First-principles data

Compound  Symmetry  Functional  DOS near EF (about ±0.2 eV) [states/eV per atom]  Spin polarization around the Fermi energy [%]  Maximum local spin moment [Bohr magnetons]
Pd3CoY2  R-3m  r²SCAN  0.521  -26.09  1.794